Simulation summary

| Compound | Symmetry | Functional | Remark | Result |
|---|---|---|---|---|
| threefold vacancy beside Ti and Mg in polar HfO2 at Δμ(O) = −4.5 eV | - | HSE06 hybrid DFT | Fermi level 2 eV below the conduction edge | defect formation energy 1.81 eV |
| MgAl$_2$Se$_4$ | R$\bar{3}$m, No. 166 | r2SCAN+rVV10 | - | ρ 3.91 g/cm³; formation energy ΔE$_{cp}$ relative to the most competing phases 21 meV per atom; E$_{coh}$ per atom 4.00 eV per atom |